r2SCAN predicts that Al2SbP (No. 122) (remark: no self-trapped carrier was found) has a STH binding energy of 0.00 eV.

r2SCAN+rVV10 predicts that In2TeS2 (No. 9) has a STH binding energy of 0.217 eV and a hole polaron level depth (ε_pol − E_VBM) of 0.88 eV.